DFT results

With WC, we obtain for the H_i (q = 0) defect in B1 MgO (32-atom cell) a net spin magnetisation per cell of 1 Bohr magnetons and a maximum spin magnetic moment on a single atom of 0.405 Bohr magnetons.
Calculations on Zr3Ti5N4 (Amm2) with GGA-PBE (remark: doubtful: it includes the strain energy of another functional's geometry) yield a formation energy per atom of -1.26 eV per atom.
Calculations on Ga2AlPAs2 (Imm2) with GGA-PBEsol (remark: doubtful) yield an electron effective mass m* of 0.08 m_0.
Calculations on SrNdCrO4 (I4mm) with GGA-PBEsol yield a volume of 12.6 A^3/atom.